Calculated properties

We ran HSE06 on SnON [C2/m] and found that its theoretical E<sub>g</sub> (direct) is 3.37 eV, its theoretical band gap with SOC is 2.98 eV and its theoretical smallest direct gap including spin–orbit coupling (SOC) is 3.36 eV. When C<sub>6</sub>H<sub>7</sub>NS [Pc, #7] is calculated with HSE06, the theoretical E<sub>g</sub> (direct) is 3.68 eV and the theoretical band gap with SOC is 3.67 eV. When RbKCo<sub>2</sub>Br<sub>8</sub> [P1, #1] is calculated with r2SCAN+U+rVV10, the theoretical E<sub>g</sub> (direct) is 1.21 eV. When Mg2CoWO6 [P21/c] is calculated with HSE06, the theoretical E<sub>g</sub> (direct) is 3.59 eV and the theoretical band gap with SOC is 3.48 eV. We ran HSE06 on C<sub>10</sub>H<sub>19</sub>Cl<sub>2</sub>N<sub>5</sub>O<sub>2</sub> [P2<sub>1</sub>, #4] and found that its theoretical E<sub>g</sub> (direct) is 5.81 eV and its theoretical band gap with SOC is 5.81 eV. We ran HSE06 on Cs<sub>2</sub>Na<sub>2</sub>NpS<sub>4</sub> [C2/m, #12] and found that its theoretical E<sub>g</sub> (direct) is 2.78 eV. When NaLiAs<sub>2</sub>S<sub>4</sub> [P1, #1] is calculated with HSE06, the theoretical E<sub>g</sub> (direct) is 2.13 eV and the theoretical band gap with SOC is 2.10 eV. We ran HSE06 on KIF4 [I4/mcm] and found that its theoretical E<sub>g</sub> (direct) is 4.52 eV, its theoretical band gap with SOC is 4.44 eV and its theoretical smallest direct gap including spin–orbit coupling (SOC) is 4.46 eV. When Cs<sub>2</sub>RbH<sub>3</sub> [P-3m1, #164] is calculated with r2SCAN+rVV10, the theoretical E<sub>g</sub> (direct) is 2.70 eV. We ran r2SCAN+rVV10 on Eu<sub>4</sub>OI<sub>6</sub> [P6<sub>3</sub>mc, #186] and found that its theoretical E<sub>g</sub> (direct) is 1.26 eV and its theoretical band gap with SOC is 0.99 eV. When K2P3 [Fmmm] is calculated with HSE06, the theoretical E<sub>g</sub> (direct) is 1.28 eV and the theoretical band gap with SOC is 1.28 eV. When LaFe<sub>2</sub>AmO<sub>6</sub> [Pmn2<sub>1</sub>, #31] is calculated with r2SCAN+U, the theoretical E<sub>g</sub> (direct) is 0.63 eV and the theoretical band gap with SOC is 0.36 eV.